First-principles data

Calculations on a surface As atom (bonded to 3 Ga, and to Al of the adsorbate; 0.2 Å below the adsorbate-free surface's top heavy atom) beside intact adsorbed AlMe3 on bare GaAs(110) (coverage 0.74 per nm²) with r²SCAN on r²SCAN+rVV10 geometries yield a ground-state partial charge on As from Bader analysis of -1.01 e and a q_Bader(As) with the core hole (hole charge included) of -0.95 e.